When MnWSb2 (P-3m1) (lattice fixed to that of VWSb2) is calculated with LAK, the magnetization M is 0.4 μ_B/atom.